Computed values

IrMg3 in P63/mmc, hexagonal, r2SCAN structure / r2SCAN with spin–orbit coupling / v_F (Fermi-surface average) 6.96 ×10⁵ m/s
amorphous indium gallium zinc oxide with an atomic ratio of In:Ga:Zn = 3:1:2, Ga atom (bonded to 4 O and 1 H; to 4 O without the defect; 1.88 Å from the defect) at interstitial H (charge -1; as H on metal; nearest metals In at 1.7 Å, Ga at 1.9 Å, Zn at 2.9 Å, Ga at 3.0 Å and Ga at 3.2 Å) / r2SCAN meta-GGA (remark: such values missed their lab check; a learned potential made the glass; usually not the lowest form at this charge) / ⁷¹Ga QCC (C_Q) 21.6 MHz / quadrupole asymmetry parameter η 0.75
cyclo[C(CH2CH3)CH2CH2CH2CH2]_ads → cyclo[C(CH2CH3)CH2CH2CH2CH]_ads + H_ads at the iridium (211) surface / harmonic transition-state theory on RPBE//rev-vdW-DF2 / log10 of the rate constant of the forward reaction in s⁻¹ at 200 °C 13.0 / log10 of the rate constant of the forward reaction in s⁻¹ at 300 °C 13.1 / log10 of the rate constant of the forward reaction in s⁻¹ at 400 °C 13.1 / log10 of the reverse rate coefficient in s⁻¹ per surface site at 300 °C, for unit coverages of the reacting species 3.8
N vacancy in the near-interface region of a SiO2/Si3N4 heterostructure, 1.8 Å into the amorphous Si3N4 from interface 1, at a site bonded to 3 Si / HSE06 hybrid DFT (remark: one site in one model; the defect moves or rebonds away from this site) / total spin magnetic moment (q = 0) 1 μ_B / shortest Si···Si separation across the vacancy, charge state 0 2.93 Å / peak single-atom spin from Hirshfeld population analysis, on Si, in the 0 charge state 0.48 μ_B